With MACE-MPA-0 (machine-learned potential), we obtain for Y3Zr [Pm-3m] (remark: without LO-TO splitting) a highest zone-center phonon frequency of 132 cm-1.